Calculated properties

According to r²SCAN+rVV10, Na₂GeBr₄ [Pbam] has an energy offset between the first and second valence bands of 0.00 eV.
According to DFT-r2SCAN, CsAgTc2O8 [C2/m] has an energy offset between the first and second valence bands of 0.45 eV.
According to r²SCAN+rVV10, Cs₅AsS₄Br₂ [Amm2] has an energy offset between the first and second valence bands of 0.00 eV.
At the DFT-r2SCAN level, Mg2[B2O4(OH)](OH) [P21/c] shows an energy offset between the first and second valence bands of 0.00 eV.
According to DFT-r2SCAN, CsLi₆NbO₆ [R-3m] has an energy offset between the first and second valence bands of 0.13 eV.
At the DFT-r2SCAN level, InO [I4/mmm] shows an energy offset between the first and second valence bands of 1.48 eV.
According to DFT-r2SCAN, Li₃BaReN₃ [R-3] has an energy offset between the first and second valence bands of 0.06 eV.
At the DFT-r2SCAN level, beryl (Be₃Al₂Si₆O₁₈) shows an energy offset between the first and second valence bands of 0.00 eV.
According to DFT-r2SCAN, Sr₂ZnZrS₅ [Cmc2₁] has an energy offset between the first and second valence bands of 0.02 eV.
According to r²SCAN+rVV10, C5H9NOS [P21/c] has an energy offset between the first and second valence bands of 0.00 eV.
According to r²SCAN+rVV10, C₁₁H₁₆N₂O₃ [P-1] has an energy offset between the first and second valence bands of 0.21 eV.
At the DFT-r2SCAN level, TaMnIrGa [F-43m] shows an energy offset between the first and second valence bands of 0.00 eV.
According to DFT-r2SCAN, YAl₃N₄ [Cm] has an energy offset between the first and second valence bands of 0.23 eV.
According to r²SCAN+rVV10, CsAgYBr₅ [C2/c] has an energy offset between the first and second valence bands of 0.15 eV.
According to r²SCAN+rVV10, Tl2Mg2US6 [C2/m] has an energy offset between the first and second valence bands of 0.02 eV.
At the r²SCAN+rVV10 level, C₁₀H₁₄ClNO₃ [P2₁] shows an energy offset between the first and second valence bands of 0.00 eV.